r2SCAN+rVV10 predicts that a single silicon adatom on a bare TiN(100) surface (remark: not checked against measurements; the program warned about an electronic state) has an adsorption energy from the free atom (negative if bound) of -4.235 eV.
r²SCAN predicts that Mg_Al substitution at the Σ5 (210)[001] STGB in Cu3Au-type Al3Sc (with 2.68 solute atoms per square nanometre) has a shortest Mg-Al distance of 2.82 Å, a shortest Mg-Sc distance of 3.01 Å and an expansion normal to the boundary, relative to the clean one of 0.11 Å.
r²SCAN predicts that interstitial H in amorphous In-Ga-Zn oxide (In:Ga:Zn = 1:3:6) (charge +1, as a hydroxyl whose O is bonded to Ga at 2.01 Å, Zn at 2.07 Å, In at 2.27 Å, with the next O 1.61 Å from H) (remark: a learned potential made the glass; this method's wavenumbers just missed their lab check) has a harmonic O-H stretch wavenumber of 2775 cm-1, a O-H bond length of 1.013 Å and a Bader charge of H of 0.62 e.
ωB97M-V//ωB97X-D3(BJ) predicts that the pre-reaction complex for the gas-phase abstraction reaction RhCl(PF3)2 + SiH3 → Rh(PF3)2 + SiH3Cl (spin multiplicity 2) (remark: not checked against measurements) has an enthalpy at 298 K relative to the separated reactants of -185.5 kJ/mol.
ωB97X-D3(BJ) gives gaseous TeBr4 (name: tellurium tetrabromide) a zero-point energy of 0.091 eV, a lowest harmonic wavenumber of 51 cm-1 and a highest harmonic wavenumber of 287 cm-1.
HSE06-D3(BJ)//r2SCAN+rVV10 predicts that the reaction HfCp2Me2 → Hf(C5H5)2Me* + Me* (HfCp2Me2 = bis(cyclopentadienyl)dimethylhafnium) on amorphous WO3 with 4.1 OH/nm² (model of the native oxide on W) (1.46 nm² supercell) (remark: not checked against measurements; one patch of a glass that a learned potential made) has a reaction energy (from the separated reactants to the adsorbed products) of -1.52 eV.
ωB97M-V/SMD//B3LYP-D4 predicts that the aqueous cleavage of the Si-Si bond of SiH(OH)-SiH2 in the ring SiH(OH)(SiH2)3 (a cluster model of amorphous silicon) by HF2⁻ (3 additional explicit water molecules, 1 M etchant, associative mechanism) (remark: this method missed its lab check) has an electronic energy of the reactant complex relative to the separated reactants of -36.5 kJ/mol, an electronic energy of the first transition state relative to the separated reactants (Si-F forms) of -23.6 kJ/mol, an electronic energy of the first intermediate relative to the separated reactants (adduct) of -38.5 kJ/mol, an electronic energy of the second transition state relative to the separated reactants (Si-Si breaks) of -38.9 kJ/mol, an electronic energy of the second intermediate relative to the separated reactants (with the bond broken and a new group on the center) of -62.4 kJ/mol and an electronic energy of the third transition state relative to the separated reactants (2 H transfers) of -47.9 kJ/mol.
PBE0-D3(BJ) gives gaseous Mg(acnac)2 (acnac: 4-methylamino-3-penten-2-onato) a dipole moment of 2.77 D, a HOMO energy of -5.82 eV, a calculated HOMO-LUMO gap of 5.01 eV, a zero-point energy of 806.4 kJ/mol, a standard entropy at 298 K of 611 J/(mol K) and a harmonic wavenumber of the strongest infrared band of 1573 cm-1.
ωB97M-V//ωB97X-D3(BJ) gives the vapor-phase ligand metathesis of AlF3 with Si2H6 giving AlHF2 and SiH3SiH2F (remark: not checked against measurements; the saddle lies below the separated products) an activation enthalpy at 298 K (from separated reactants, singlet path) of 29.5 kJ/mol.
HSE06 on r2SCAN geometries gives an O atom (neighbours Ga at 1.85 Å (which has 3 O), Zn at 1.92 Å (4 O), In at 2.14 Å (6 O); 3.21 Å from the defect) at an O vacancy (charge +1; the missing O was bonded to 1 Ga and 2 Zn; nearest metals Zn at 1.8 Å, Ga at 1.9 Å, Zn at 2.3 Å, Zn at 3.5 Å and Zn at 3.6 Å) in amorphous In-Ga-Zn-O (In:Ga:Zn = 1:1:4) (remark: not checked against measurements; a learned potential made the glass; this form is never the stable one in HSE06) an isotropic ¹⁷O hyperfine coupling of -22.9 MHz, a principal ¹⁷O hyperfine value (smallest in size) of -12.3 MHz, a principal ¹⁷O hyperfine value (middle in size) of -12.6 MHz and a principal ¹⁷O hyperfine value (largest in size) of -43.9 MHz.
HSE06-D3//r2SCAN+rVV10 gives C2H4 adsorbed on dried amorphous SiO2, with strained, exposed Si and 1.4 free OH per nm² (coverage 0.69 per nm², intact) (remark: the same calculation in r2SCAN+rVV10 missed its lab check; one small patch, and a learned potential made the glass; the surface is metastable, as it has a lower form; at best metastable, as a reacted form is lower in r2SCAN+rVV10) an adsorption energy (negative if bound) of -0.47 eV.
RPBE at r2SCAN's lattice predicts that a defect pair of an interstitial hydrogen atom and a germanium-for-aluminum substitution (H_i–Ge_Al) in corundum (aluminium oxide) (charge -2, C3 symmetry, local vibrational mode: the highest of 2, mainly a stretch of Ge-H) (remark: rough, as the stretch pulls hard on its neighbours) has a harmonic wavenumber of 2341 cm-1.
DD-PBE0 on HSE06 geometries gives an arsenic-for-oxygen substitution (AsO) in β-gallia (charge 0, spin 1/2, on the O site with 3 Ga at a mean 1.91 Å, about Cs symmetry, nucleus: Ga with 3 O at 1.83 to 1.84 Å and 1 As at 2.26 Å, 2.26 Å from the atom with the most spin) (remark: this charge is never the stable one; the isotropic part lacks core polarization) an isotropic ⁶⁹Ga hyperfine coupling a of -56.2 MHz and an axial ⁶⁹Ga hyperfine coupling b (A∥ = a + 2b) of 3.80 MHz.
RPBE on rescaled r2SCAN geometries gives an unsupported (111) film with a thickness of 3.11 nm, made of Ir (iridium) (Fm-3m) (14-atomic-layer slab, ordered O adsorption on the top side at a coverage of 7.8 × 10¹⁴ atoms/cm²) (remark: not checked against measurements) an adsorption energy per O atom (against ½ O2, negative if bound, without zero-point energy) of -1.32 eV.
LAK gives alpha-BaAl2Ge2 (r2SCAN-relaxed structure, b < a < c) (remark: its Fermi surface is small, so slight doping could change this greatly) a ballistic conductance per area (across the (001) plane) of 0.00939 ×10¹⁵ S/m², a ballistic conductance per area (across the (100) plane) of 0.0151 ×10¹⁵ S/m², a ballistic conductance per area (across the (010) plane) of 0.0253 ×10¹⁵ S/m², a ballistic conductance per area (across the (110) plane) of 0.0241 ×10¹⁵ S/m², a ballistic conductance per area (across the (101) plane) of 0.0134 ×10¹⁵ S/m² and a ballistic conductance per area (across the (011) plane) of 0.0239 ×10¹⁵ S/m².
LDA predicts that Ca-doped polar orthorhombic HfO2 (Pca2₁) with Ca on 6.25% of cation sites and charge-compensating vacancies on 3.12% of O sites (zero stress, one Hf30Ca2O62 special quasirandom structure (SQS)) (remark: not checked against measurements) has a Hill bulk modulus of 223 GPa and a Hill shear modulus of 104 GPa.
transition-state theory on HSE06-D3(BJ)//r2SCAN+rVV10 predicts that the reaction O-H* + Ru(EtCp)2 → O-Ru(EtCp)* + EtCpH (Ru(EtCp)2 = bis(ethylcyclopentadienyl)ruthenium) at a full inhibitor layer of bis(dimethylamino)dimethylsilane (bound by SiMe2(NMe2)2 + H* → SiC4H12N* + C2H7N; 2.0 per nm²), less one molecule per cell, on amorphous TiO2 with 4.1 OH/nm² (in-plane cell area 1.46 nm², pressure of the gas 10 Pa) (remark: not checked against measurements; one patch of a glass that a learned potential made; with estimated vibrations) has a Arrhenius activation energy of desorption of the gaseous product (250 °C) of 1.29 eV and a log10 of the rate constant of desorption of the gaseous product in s⁻¹ (250 °C) of 5.8.
r2SCAN+rVV10//rev-vdW-DF2 predicts that the reaction RuF5* + BH2* → RuF4* + BH2F* on Ru(0001) (remark: this method puts whole depositions too far uphill; a bond is so stretched that an adsorbate may be little more than its pieces) has a reaction energy (each species adsorbed separately) of -1.27 eV.
r2SCAN+rVV10 on r2SCAN geometries gives an extra Li atom in amorphous silicon oxycarbide with 9% C and no H (Fermi level at mid-gap) (remark: not checked against measurements; the glass is a bond-switching model) a most stable charge state of 1 e.
ωB97M-V/SMD//B3LYP-D4 predicts that SiF3-N(SiH3)2 (solvent: water) (before the bond indicated by the dash is attacked) has a Si-N Wiberg bond order (bond to the leaving group) of 0.83, an intrinsic atomic orbital charge on the central Si of 2.08 e, an intrinsic atomic orbital charge on the leaving N of -1.36 e, a HOMO energy of -10.519 eV and a LUMO energy (may be a diffuse state) of 0.730 eV.
optB86b-vdW on r2SCAN geometries gives a neutral nitrogen vacancy (VN) in ZrN (zirconium mononitride) (Fm-3m) (remark: not checked against measurements) a formation energy (against N2) of 3.50 eV.
r2SCAN+rVV10 predicts that the 2×1-reconstructed Si0.5Ge0.5(100) surface, one H per dimer atom, after 4.9 H per square nanometre are replaced by F (1.23 nm² surface cell) (remark: a rebuilt layer, which a real surface needn't reach; one random arrangement of the alloy; this method missed its lab check on level shifts) has a shift of the vacuum level from the unmodified surface (against the potential deep in the slab) of 0.86 eV.
optB88-vdW//rev-vdW-DF2 predicts that the CH2C/Cu(111) adsorption system (remark: the same calculation in rev-vdW-DF2 missed its lab check) has a formation energy (against CH4(g) and H2(g)) of 3.32 eV.
PBEsol gives wurtzite GaN with 16.7% Yb on the cation sublattice (zero stress, one Ga40Yb8N48 special quasirandom structure (SQS)) (remark: not checked against measurements) a static permittivity perpendicular to c (at fixed strain) of 10.72 and a static permittivity along c (at fixed strain) of 12.54.
ωB97M-V//ωB97X-D3(BJ) predicts that the fragmentation pathway [IrClBr]⁺ → IrCl + [Br]⁺ (gas phase) (remark: not checked against measurements; includes a large, rough spin-orbit shift; a ground state's spin is unsure) has a dissociation energy at 0 K of 5.12 eV.
PBE0-D3(BJ)//ωB97X-D3(BJ) predicts that the gas-phase dissociative electron attachment e⁻ + SeH(OMe) → Se(OMe) + H⁻ (remark: not checked against measurements) has a thermochemical threshold energy at 0 K of 2.29 eV.
rev-vdW-DF2 predicts that the breakdown of surface-bound SiH2CH3 to adsorbed CH3 and SiH2 fragments on (010)-oriented ScSi (Sc/Si surface termination, unit cell edges c < a < b) has a C-Si distance in the transition state (breaking bond) of 1.99 Å, a magnitude of the transition state's imaginary frequency (rigid slab) of 113 cm-1, a net Bader charge on the adsorbate in the transition state of -0.98 e and a zero-point correction to the forward barrier of -0.09 eV.
r2SCAN+rVV10//rev-vdW-DF2 predicts that Al(CH3CH(CH2)CH3)3 adsorbed on Al/Ni-terminated NiAl(110) precovered with 12.2 Al per nm² (1.64 nm² cell) (remark: the same calculation in rev-vdW-DF2 missed its lab check on clean surfaces) has an adsorption energy (negative if bound) of -1.26 eV.
ωB97M(2)//PBE0-D3(BJ) predicts that the gas-phase reaction SeH(NEt2) → SeH(NHEt) + C2H4 (remark: not checked against measurements) has a reaction enthalpy at 298 K of 85.7 kJ/mol.
r²SCAN predicts that an In atom (bonded to 5 O at 2.02 to 2.25 Å) in amorphous In-Ga-Zn-O (In:Ga:Zn = 3:1:2) (no defects, quench #4) (remark: such values missed their lab check, which had only other elements; a learned potential made the glass) has a quadrupole coupling C_Q of ¹¹⁵In of -209 MHz and a field-gradient asymmetry η of 0.34.
r2SCAN with HSE06 band edges + a polaron self-interaction correction predicts that Cd on In's site in InAl7N8 (Cm) (an ordered alloy, with chemical potentials relative to the elements of 0 eV for Cd and 0 eV for In) (remark: not checked against measurements) has a formation energy with Fermi level at valence band top (charge 0) of 2.77 eV.
LAK with a full core hole on r2SCAN geometries predicts that an O atom (neighbours Ga at 1.84 Å (which has 4 O), In at 2.09 Å (5 O), In at 2.14 Å (6 O)) in amorphous In-Ga-Zn-O (In:Ga:Zn = 5:1:3) (non-defective cell, melt-quench realization 2, spectrum broadened by 1 eV, photon energies calibrated using the experimental ZnO peak) (remark: not checked against measurements; a learned potential made the glass) has a peak cross-section of the O K-edge absorption (1st of 3 peaks) of 1.16 Mb, a peak cross-section of the O K-edge absorption (2nd of 3 peaks) of 0.92 Mb and a peak cross-section of the O K-edge absorption (3rd of 3 peaks) of 0.61 Mb.